First-principles data

With RPBE, we obtain for an As dangling bond with mixed Al/Ga/In back bonds (one of each) near the As-terminated In0.5Ga0.5As(001)/Al2O3 interface (1.1 Å into the In0.5Ga0.5As from interface 1, the upper As-terminated (001) face of In0.5Ga0.5As against Al2O3, total charge 0, reaction: among the atoms of As• + NH3, a step that breaks As-As and N-H and forms As-H and As-N) (remark: one path at one site in one model; not checked against measurements) an energy of the initial state with respect to the neutral dangling bond plus free NH3 of 0.52 eV and a relative energy of the final state (zero: separated neutral dangling bond and NH3 gas molecule) of 1.26 eV.